First-principles data

* tetragonal InZn2Mg3(110) surface (space group P4/mmm), 4.6 Å slab: DFT (r2SCAN) (remark: doubtful) density of states within about 0.2 eV of the Fermi energy 0.502 states/eV per atom
* monoclinic W2TaZrC4(010) surface (space group P21/m), 4.7 Å slab: hybrid DFT (HSE06) (remark: doubtful: it includes the strain energy of another functional's geometry) surface formation energy 3.28 J m⁻²
* hexagonal Fe3V2Si(10-10) surface (space group P63/mmc), 8.0 Å slab: r2SCAN+rVV10 (remark: doubtful: it includes the strain energy of another functional's geometry) surface formation energy 2.89 J m⁻²
* tetragonal Al2InZn2(100) surface (space group I4/mmm), 5.9 Å slab: DFT (r2SCAN) work function 4.41 eV
* MgAu8Ga2 (space group P-1), neutral Ga vacancy, 33-atom cell, from the pure elements: DFT (PBEsol) formation energy E_f 0.76 eV
* BaZnGa2Al (space group I-4m2), neutral Al interstitial, 25-atom cell, from the pure elements: hybrid DFT (HSE06) (remark: doubtful: it includes the strain energy of another functional's geometry) formation energy E_f 2.41 eV
* CuRh3Ti2, thin film exposing the (10-10) face, t_film ≈ 7 Å, surface ∥ parent {211}_cubic, outermost Cu → Mn: HSEsol work function 3.88 eV
* AgCuAlGaSe4 (space group Pm): PBEsol+D3(BJ) V/N 22.6 Å3/atom
* tetragonal Al3Ru2 (space group I4/mmm), Bi_Ru center, 1 of 10 replaced: SCAN (remark: doubtful: the average over energy may be far from the value at the Fermi level itself, and can even change the other way) density of states within about 0.4 eV of the Fermi energy 0.282 states/eV per atom
* tetragonal aluminum nitride(110) surface (space group P42/mnm), 13.1 Å slab: HSE12s E_vac − E_CBM 2.87 eV; vs measured: AlN (phase not stated): electron affinity = 1.9 eV (clean surface, approximate)
* tetragonal Ni4Ru8V3Ti (space group I4/mmm): r2SCAN+rVV10 density of states within about 0.4 eV of the Fermi energy 0.801 states/eV per atom, mixing enthalpy with respect to P4/mmm VRu2Ni and P4/mmm TiRu2Ni -1.730 meV/atom
* orthorhombic Ni2TaTe2 (space group Pnma), two-dimensional (2D) nanosheet, 2-layer slab: r2SCAN+D3(BJ) work function 4.42 eV
* tetragonal PbBaCl4(101) surface (space group P4/mmm), 16.3 Å slab: DFT (r2SCAN) surface formation energy 0.19 J m⁻²
* pyrite-type platinum pernitride: DFT-LDA (remark: doubtful: it includes the strain energy of another functional's geometry) ΔEf -0.04 eV/atom
* Fe4CoPdNi2 (space group I4mm): DFT-LDA (remark: doubtful: it includes the strain energy of another functional's geometry) ΔEf 0.02 eV/atom
* orthorhombic ordered BaAg2Ga1.5Al0.5 (space group C222), Cd_Ag center (site 1 of 3), 1 of 12 replaced: DFT (r2SCAN) (remark: doubtful: it includes the strain energy of another functional's geometry) energy of substitution -0.23 eV
* Rb2CaZn2S4 (space group C2/m), (010) surface, 4.0 Å film: PET-OMat-S (machine-learned potential) surface formation energy 0.28 J m⁻²
* TiNb2Ru6Al3 (space group I4/mmm), neutral Ru vacancy (next to 4 Al and 4 Nb), 24-atom cell, from the pure elements: DFT (PBEsol) formation energy E_f 2.29 eV
* LiSnS2 (space group R-3m): r2SCAN+SOC (remark: doubtful: it includes the strain energy of another functional's geometry) ΔEf -0.83 eV/atom
* Ti3W3Al2 (space group R32), (10-10) surface, 8.2 Å film: hybrid DFT (HSE06) density of states within about 0.2 eV of the Fermi energy 0.591 states/eV per atom
* trigonal LiGeBiTe3 (space group P3m1): hybrid DFT (HSE06) computed minimum vertical band gap 1.396 eV
* monoclinic MnKF2Cl2 (space group C2/m): r2SCAN+rVV10 (remark: not the ground state) highest spin moment of any atom 3.353 Bohr magnetons
* monoclinic BiCaO3(010) surface (space group P21/c), 12.0 Å slab: TM (remark: doubtful: it includes the strain energy of another functional's geometry) surface formation energy 0.81 J m⁻²
* tetragonal Ag2MgGeO4(100) surface (space group I-4), 5.0 Å slab: hybrid DFT (HSE06) valence band maximum below the vacuum level 6.49 eV